Simulation summary

| crystal | space group | system | method | remark | result |
|---|---|---|---|---|---|
| amorphous Ta2O5 with 4.7 OH per nm² | - | Cl atom (in Cl3Ti; bonded to Ti; accepting an H bond from O; one of 3 alike) of the adsorbed product of the step O-H* + TiCl4 → O-TiCl3* + HCl, coverage 0.79 per nm² | r2SCAN ΔSCF on r2SCAN+rVV10 geometries | not checked against measurements; one small patch, and a learned potential made the glass; the surface is metastable, as it has a lower form; the product may have lower forms | Cl 2p3/2 binding energy shift relative to Cl bonded to Ti in gas-phase TiCl4 -2.87 eV; initial-state contribution to the Cl 2p3/2 core-level shift relative to Cl bonded to Ti in gas-phase TiCl4 -1.67 eV; screening contribution to the Cl 2p3/2 binding energy shift with respect to Cl bound to Ti in gaseous TiCl4 -1.20 eV |
| the reaction HCOOH* → COOH* + H* on Mo(321) precovered with 1.2 PhEt per nm² | - | 1.67 nm² cell, PhEt: ethylbenzene | optB88-vdW//rev-vdW-DF2 | not checked against measurements | reaction energy with each species adsorbed separately -0.60 eV |
| In-Zn-O in the amorphous phase (In:Zn at. ratio 1:1) | - | In atom (bonded to 5 O at 2.05 to 2.32 Å), quenched structure 6, no defects | LAK on r2SCAN geometries | such values missed their lab check, which had only other elements; a learned potential made the glass | C_Q(¹¹⁵In) 241 MHz |
| amorphous phase of In-Ga-Zn-O with 3:1:1 cation stoichiometry | - | In atom (neighbours O at 2.07, 2.08, 2.09 and 2.33 Å; nearest metal Ga at 2.94 Å; 2.96 Å from the defect) at an O vacancy holding one H (charge 0; as H on metal; the missing O was bonded to 1 In and 3 Zn; nearest metals Zn at 2.0 Å, Zn at 2.0 Å, In at 2.2 Å, Zn at 2.8 Å and In at 3.0 Å) | r2SCAN | a learned potential made the glass; it may ionize in a larger cell; this form is never the stable one in HSE06 | site-projected s spin magnetisation (PAW sphere) 0.070 electrons; p spin population ρp inside the atom's PAW sphere 0.036 electrons; d component of the site-projected spin magnetisation (PAW sphere) 0.006 electrons |
| bare monoclinic ZrO2(-111) | - | ordered monolayer of the sulfonic acid C10H5F17O3S (R-SO3H → RSO3* + H*, R = 1H,1H,2H,2H-perfluorodecyl, H* on a surface anion), 2.25 molecules per nm², 1 per cell | rev-vdW-DF2 | this kind of calculation missed its lab check | ML thickness (top atom of uncoated substrate to top atom of film, leaving out H) 10.1 Å |
| Ir(EtCp)(CO)2 adsorbed on Ir(111) precovered with 7.4 O per nm² | - | supercell area of 1.61 nm² | RPBE//rev-vdW-DF2 | the same calculation in rev-vdW-DF2 missed its lab check on clean surfaces | adsorption energy, with more negative values meaning stronger binding 0.64 eV |
| alpha-Al2O3 | R-3c | F on O's site next to interstitial H, net spin 1 μB at charge +3 and 0 μB at charge +2, in a metastable form at charge +3 | HSE06 | the pair isn't bound at some charges; from an extrapolated curve; such barriers missed their lab check, and real ones can be far lower | Marcus barrier for valence-band hole capture by the +2 charge state 0.30 eV |
| intermediate in the aqueous cleavage of the Ge-O bond of Ge(OH)3-OSiH3 (a cluster model of SiGe's oxide) by HF2⁻ | - | 6 further explicit waters, etchant at 1 mol/L, associative path; at this point: adduct | ωB97M-V/SMD//B3LYP-D4 | - | WBI of the Ge–O bond to the leaving group 0.51; net atomic charge of the germanium centre from intrinsic atomic orbitals 1.76 e; IAO charge on the leaving O -0.98 e; new-bond Ge–F Wiberg index 0.48 |
| cobalt (0001) surface, bare before adsorption, with 9.5 × 10¹⁴ Cl atoms/cm² adsorbed | - | reaction 1/2 Cl2(g) → Cl(surface), 0.63 nm² supercell | r2SCAN+rVV10 | this method missed its lab check | avg. reaction energy, zero to current coverage -2.29 eV; interval-averaged reaction energy (coverage from 6.3/nm² to the current coverage) -1.55 eV |
| In-Zn-O in the amorphous phase (In:Zn at. ratio 2:1) | - | O atom (bonded to 4 In at 2.16 to 2.36 Å), quenched structure 6, no defects | LAK on r2SCAN geometries | such values missed their lab check; a learned potential made the glass | electric quadrupole coupling constant C_Q of the O-17 nucleus -1.96 MHz |
| amorphous InGaZnO4 | - | O atom (of a hydroxyl; neighbours Zn at 2.03 Å (which has 4 O), Zn at 2.07 Å (5 O), In at 2.35 Å (6 O); H at 0.970 Å; 0.97 Å from the defect) at interstitial H (charge +1; as a hydroxyl; nearest metals In at 2.5 Å, Zn at 2.5 Å, Zn at 2.5 Å, Ga at 2.8 Å and Zn at 3.1 Å), 1 eV broadening, energy scale calibrated to ZnO's measured peak | LAK with a full core hole on r2SCAN geometries | not checked against measurements; a learned potential made the glass | O K-edge XAS peak cross-section (1st of 2 peaks) 1.51 Mb; oxygen K-edge photoabsorption cross section at peak 2 of 2 0.77 Mb |
| gallium mononitride (GaN) | - | F–F defect pair (F_N–F_N), charge +1, spin 1/2, about C1 symmetry, nucleus: Ga with 3 N at 1.97 to 1.99 Å and 1 Ga at 2.51 Å, 3.13 Å from the atom with the most spin | r2SCAN on HSE06 geometries | this charge is never the stable one; the sign means little, as η is near 1 | nuclear quadrupole coupling constant (NQCC) of gallium-69 19.7 MHz |
| tetragonal (P42/nmc) HfO2 co-doped with 6.25 at.% Ca and 6.25 at.% W (cation basis) | - | zero external stress, random alloy modelled by one Hf28Ca2W2O64 SQS | r2SCAN+rVV10 | the tetragonal cell is distorted, and is tetragonal only on average | average Bader charge of Ca 1.59 e; average Bader charge of Hf 2.74 e; average Bader charge of W 3.14 e; average Bader charge of O -1.34 e |
| F2 adsorbed on chlorinated rutile TiO2(110), with 2.6 terminal Cl and 2.6 bridging Cl per nm² | - | coverage 0.87 per nm², intact | RPBE-D3//r2SCAN+rVV10 | not checked against measurements; depends on the slab's thickness; at best metastable, as a reacted form is lower in r2SCAN+rVV10 | Ead (negative values indicate attraction to the surface) -0.10 eV |
| amorphous phase of In-Ga-Zn-O with 4:1:1 cation stoichiometry | - | Zn atom (bonded to 4 O; to 5 O without the defect; 2.50 Å from the defect) at an O vacancy (charge 0; the missing O was bonded to 3 In and 2 Zn; nearest metals In at 1.5 Å, In at 2.3 Å, In at 2.4 Å, Zn at 2.4 Å and Zn at 2.5 Å) | HSE06 on r2SCAN geometries | such values missed their lab check; a learned potential made the glass | QCC C_Q for Zn-67 16.5 MHz |
| Si(100)-(2×1) with one OH and one H coadsorbed on each dimer in a non-alternating arrangement along the row | - | Sn atom (in C6H18N3Sn; bonded to 3 N, and to O of the surface) of the adsorbed product of the step O-H* + Sn(NMe2)4 → O-Sn(NMe2)3* + HNMe2, at a coverage of 0.85/nm² | PBEsol ΔSCF on r2SCAN+rVV10 geometries | not checked against measurements; the surface is metastable, as it has a lower form; the product may have lower forms; less sure, as electrons probably drifted into a level that the hole pulls down | ΔEB(Sn 3d5/2) relative to Sn bonded to 4 N in gas-phase TDMASn -0.12 eV |
| hafnium zirconate (HfZrO4) | No. 7 | Mg–Sr defect pair (Mg_Hf–Sr_Hf), polar orthorhombic phase, Hf and Zr in alternate (001) planes, charge 0, atom: Sr with 8 O at 2.37 to 3.01 Å, part of the defect | PBEsol ΔSCF on r2SCAN geometries | such values missed their lab check, which had only other elements | Sr 3d binding energy minus that of strontium substituting for hafnium in charge state -2 1.80 eV |
| O lattice diffusion in face-centred cubic Ag | - | - | PBEsol | the same calculation in r2SCAN missed its lab check | energy of O in the substitutional position above its ground-state configuration there 0.25 eV; energy of the O interstitial relative to the lowest-energy O configuration there 0.00 eV |
| β-Ga2O3 | C2/m | Mg on Ga's site next to Si on Ga's site, charge 0, at a 6-fold site of Ga and a 4-fold site of Ga, C1 symmetry, local vibrational mode: the 3rd highest of 4, mainly a stretch of O-Si | r2SCAN | its lab check passed, but had no case like this | ²⁸Si→³⁰Si isotope shift of the harmonic frequency for the defect's Si atom -7.7 cm^-1; Δω_harm (¹⁶O → ¹⁸O at an O site 1.65 Å from the defect Si) -18.2 cm^-1 |
| gaseous SbEt2 | - | name: diethylantimony | G0W0@ωB97X-D3(BJ)//ωB97X-D3(BJ) | not checked against measurements | binding energy of the occupied level numbered 13 from the HOMO, degenerate sets counted once 20.2 eV; binding energy of the occupied level numbered 14 from the HOMO, degenerate sets counted once 20.4 eV; binding energy of the occupied level numbered 15 from the HOMO, degenerate sets counted once 24.1 eV |
| amorphous In-Ga-Zn oxide (In:Ga:Zn = 2:1:1) | - | O atom (of a hydroxyl; neighbours Zn at 2.08 Å (which has 4 O), In at 2.17 Å (6 O), Zn at 2.21 Å (6 O); H at 0.972 Å; 0.97 Å from the defect) at interstitial H (charge +1; as a hydroxyl; nearest metals Zn at 2.5 Å, In at 2.6 Å, Zn at 2.7 Å, Ga at 2.9 Å and Zn at 2.9 Å) | LAK on r2SCAN geometries | such values missed their lab check; a learned potential made the glass; includes a lasting rearrangement of the glass | electric quadrupole coupling constant C_Q of the O-17 nucleus -6.38 MHz; quadrupolar asymmetry parameter ηQ 0.61 |
| ditantalum carbide (Ta2C) | No. 164 | N trapped at a vacancy of Ta | PBEsol on rescaled r2SCAN geometries | not checked against measurements | common logarithm of the vacancy content per matrix atom that puts half of the N in N–vacancy complexes at 100 °C -16.4; common logarithm of the vacancy content per matrix atom that puts half of the N in N–vacancy complexes at 400 °C -9.5; common logarithm of the vacancy content per matrix atom that puts half of the N in N–vacancy complexes at 800 °C -6.3 |
| gallium monoarsenide (GaAs) | - | As–Ga defect pair (As_Ga–Ga_As), charge +1, spin 1/2, about Cs symmetry, nucleus: As with 4 Ga at 2.45 to 2.46 Å, 3.97 Å from the atom with the most spin, mean of 2 alike | r2SCAN on HSE06 geometries | probably depends on the cell's size; sensitive to the k-mesh | net unpaired spin inside the atomic Voronoi polyhedron 0.020 electrons |
| the aqueous cleavage of the Zr-O bond of Zr(OH)3-OZr(OH)3 (a cluster model of ZrO2) by HF2⁻ | - | no further explicit waters, etchant at 1 mol/L, a path on which the metal first binds the new group | LC-ωPBE-D3(BJ)/SMD//B3LYP-D4 | this method missed its lab check; the change with temperature is unreliable; the metal has fewer neighbors than in many solids, so may react far more easily than its film; the metal may hold too few waters; with so few waters the barrier may be far off; ωB97M-V's barriers on metals are below measured ones; forms with a further bridge, which can be much lower, were left out | decadic logarithm of the Eyring–Polanyi rate per bond in s⁻¹ at 80 °C with etchant at 1 mol dm⁻³ 2.9 |
| gas-phase ligand exchange Mo((CH3)3CN)2(N(CH3)2)2 + AlH3 → MoH((CH3)3CN)2(N(CH3)2) + AlH2(N(CH3)2) | - | - | PBE0-D3(BJ)//ωB97X-D3(BJ) | not checked against measurements | H(products) − H(reactants) at 298 K -39.6 kJ mol⁻¹ |
| bare Ge(111), with adatoms and rest atoms (2×2) | - | etch step CF3I(g) → CF3 (on 1 Ge) + I (on 1 Ge) (CF3I breaking its C-I bond), cell area 1.66 nm² | r2SCAN+rVV10 | not checked against measurements | E_ads = E(surface + reactant) − E(surface) − E(reactant) -0.44 eV; product energy relative to the separated reactants -2.07 eV |
| reaction SiH2Cl2* → SiH2Cl* + Cl* on Si-terminated PtSi(011) (axes b < a < c) precovered with 6.3 Cl per nm² | - | supercell area of 1.58 nm² | RPBE//rev-vdW-DF2 | the surface itself rearranges; the barrier may be too high, as the path starts above the reactants' lowest state; the layer rearranges into a higher form than its reference, and a lower one may exist; the reactant is unbound in this method, so this means little | barrier height from the adsorbed reactant to the transition state 3.28 eV |
| hydroxylated rutile SnO2(110) at terminal and bridging OH coverages of 4.7 and 4.7 per nm² | - | reaction O-H* + InMe2(dmp) → O-InMe(dmp)* + CH4 (first ligand exchange; dmp = 3-dimethylaminopropyl), 1.29 nm² supercell | transition-state theory on HSE06-D3(BJ)//r2SCAN+rVV10 | r2SCAN+rVV10 missed its lab check on barriers; a barrierless path may exist; a higher saddle may lie on the way; other bonds change too; sensitive to the slab's thickness | log10 of the rate constant in s⁻¹ from the adsorbed state at 100 °C 9.6; log10 of the rate constant in s⁻¹ from the adsorbed state at 200 °C 10.2; log10 of the rate constant in s⁻¹ from the adsorbed state at 300 °C 10.5; log10 of the rate constant in s⁻¹ from the adsorbed state at 400 °C 10.8 |
| the reaction CCHCHCC* → CHCHC* + C2* on Al-terminated D023-ZrAl3(110) | - | - | harmonic transition-state theory on RPBE//rev-vdW-DF2 | - | log10(k1/s⁻¹), forward step, T = 200 °C -3.7; log10(k1/s⁻¹), forward step, T = 300 °C -0.9; log10(k1/s⁻¹), forward step, T = 400 °C 1.1; log10 of the site-normalized backward rate constant in s⁻¹ at unit coverages, 300 °C 2.9 |
| amorphous Si3N4 with one added Ti atom | - | net charge +1, Fermi energy at midgap, cell average over ground-state sites | DD-PBE0 on r2SCAN geometries | not checked against measurements; a learned potential made the glass; the guest binds to a flaw of the glass in some cells | E_sol (ref. free Ti atom) -4.84 eV |
| gaseous RuCpEt | - | name: (cyclopentadienyl)(ethyl)ruthenium | G0W0@ωB97X-D3(BJ)//ωB97X-D3(BJ) | not checked against measurements | binding energy of the occupied level numbered 7 from the HOMO, degenerate sets counted once 12.5 eV; binding energy of the occupied level numbered 8 from the HOMO, degenerate sets counted once 12.9 eV; binding energy of the occupied level numbered 9 from the HOMO, degenerate sets counted once 13.1 eV; binding energy of the occupied level numbered 10 from the HOMO, degenerate sets counted once 13.4 eV; binding energy of the occupied level numbered 11 from the HOMO, degenerate sets counted once 14.0 eV; binding energy of the occupied level numbered 12 from the HOMO, degenerate sets counted once 14.8 eV |
| HfO2 | Pca21 | Mg on Hf's site next to Si on Hf's site, charge -3, spin 1/2, about C1 symmetry | HSE06 | the electron may be partly the host's own | integrated spin density summed over all Hf sites 0.04 electrons; integrated spin density summed over all Mg sites 0.00 electrons; integrated spin density summed over all O sites 0.35 electrons; integrated spin density summed over all Si sites 0.61 electrons |